DFT results

* Pb3HfTi2O9 (#123): GGA-PBEsol electron effective mass 0.70 m_e
* Rb3Bi (Fm-3m), at 2 GPa: GGA-PBEsol electron effective mass 0.09 m_e
* Y2ScGaN4 (R-3m): GGA-PBEsol electron effective mass 0.30 m_e
* W4SeS7 (Cm): PBE+D3(BJ) (remark: doubtful) electron effective mass 0.49 m_e
* K5NaSe3 (#189), at the lattice parameters of K5AgSe3: GGA-PBEsol electron effective mass 0.26 m_e
* PbCdTe2 (#160): optB88-vdW electron effective mass 0.32 m_e
* MgSiP2O8 (#38): r2SCAN meta-GGA electron effective mass 0.49 m_e
* CdGe2Br6 (#164): rVV10 electron effective mass 0.33 m_e